First-principles data

Ru substituting for Al at the coincidence interface of Al3Sc(111) with Ti-terminated TiN(111), one solute atom per 0.87 nm², matched at 1:4 surface cells, rotated by 0°, TiN strained by -3.4% and -3.4%; DFT-r2SCAN (remark: this method missed its lab check; an idealized interface, with no sites tried inside the TiN; the conductor would break within itself first); Rice-Wang ΔW_sep per solute, solute retained on the cleaved Al3Sc surface (< 0 embrittling) 0.15 eV; change in interfacial work of separation ΔW_sep per area, solute on the Al3Sc side after fracture 0.03 J m-2
gas-phase dissociation SiCl3(hfac)⁺ → SiCl2(hfac)⁺ + Cl, hfac: hexafluoroacetylacetonato; ωB97M-V//ωB97X-D3(BJ) (remark: not checked against measurements); dissociation energy D_0 0.03 eV
GaAs (gallium arsenide), gallium on the arsenic site neighboring gallium on the arsenic site, charge +1, spin 1/2, about Cs symmetry, nucleus: Ga with 3 As at 2.45 to 2.54 Å and 1 Ga at 2.56 Å, 5.14 Å from the atom with the most spin; r²SCAN on HSE06 geometries (remark: the ground state is unsure; the isotropic part lacks core polarization; in a test radical the isotropic part was over 25% off the all-electron value); isotropic hyperfine parameter a(⁶⁹Ga) -23.4 MHz; anisotropic part (A∥ − a_iso)/2 of the ⁶⁹Ga hyperfine interaction -2.28 MHz
CH3OH on O/Ru(0001) at an O precoverage of 9.8 atoms/nm², 1.02 nm² surface supercell; optB88-vdW//rev-vdW-DF2 (remark: the same calculation in rev-vdW-DF2 missed its lab check on clean surfaces); E_ads (negative if bound) -1.23 eV; coverage-induced change in adsorption energy from the clean surface (positive if weaker) -0.45 eV
otherwise H-terminated InN(0001), reaction Ga(C2H5)3(g) + NH2* → NH(Ga(C2H5)2)* + C2H6(g) (exchange with a surface group; the two bonds swap partners) at a surface In atom, H coverage of 3/4 monolayer, adjacent In-H group, surface supercell of 1.30 nm²; r²SCAN+rVV10 (remark: the saddle covers only a later part of the step; the surface rearranged as it relaxed); R(Ga-N) in the transition-state geometry, new bond 1.94 angstrom; R(C-H) in the transition-state geometry, new bond 1.34 angstrom; R(Ga-C) in the transition-state geometry, bond broken 4.25 angstrom; R(N-H) in the transition-state geometry, bond broken 1.48 angstrom; minimum possible magnitude of the imaginary frequency at the saddle point 1306 1/cm
surface-fluorinated monoclinic HfO2(-111) (F coverage: 18.3 atoms/nm²), reaction Hf(tfac)2* + 2 F* → Hf vacancy + HfF2(tfac)2(g) (tfac = trifluoroacetylacetonate) at a top Hf atom (originally bonded to 6 F; already out on the surface, 6.3 Å from its lattice site), on a reconstructed surface, cell area 1.31 nm²; r²SCAN+rVV10 (remark: not checked against measurements; crowded by its periodic images; the surface has many rebuilt forms, and lower ones may exist; the surface is metastable, as it has a lower form); energy required for desorption of the etch product 3.80 eV
(-111)-oriented monoclinic HfO2 after surface hydroxylation (2.3 × 10¹⁴ terminal and 2.3 × 10¹⁴ bridging OH groups/cm²), C atom (bonded to H, 2 C and Hf; one of 10 alike) of intact adsorbed HfCp2Me2, coverage 0.76 × 10¹⁴ cm⁻²; r²SCAN on r²SCAN+rVV10 geometries; Bader effective charge of carbon in the ground state -0.19 e; Bader charge of C with the core hole (hole charge included) -1.28 e; core-hole-induced increase in the adsorbate's Bader electron count (overestimates CT) 0.09; difference between the highest and lowest initial-state C 1s shifts of like atoms 0.41 eV
gaseous Mo(O)EtCl, name: chloro(ethyl)oxomolybdenum; G0W0@ωB97X-D3(BJ)//ωB97X-D3(BJ) (remark: not checked against measurements; a ground state's spin is unsure); binding energy of the occupied level numbered 1 from the HOMO, degenerate sets counted once 7.6 eV; binding energy of the occupied level numbered 2 from the HOMO, degenerate sets counted once 10.3 eV; binding energy of the occupied level numbered 3 from the HOMO, degenerate sets counted once 11.6 eV; binding energy of the occupied level numbered 4 from the HOMO, degenerate sets counted once 11.8 eV; binding energy of the occupied level numbered 5 from the HOMO, degenerate sets counted once 12.3 eV; binding energy of the occupied level numbered 6 from the HOMO, degenerate sets counted once 13.2 eV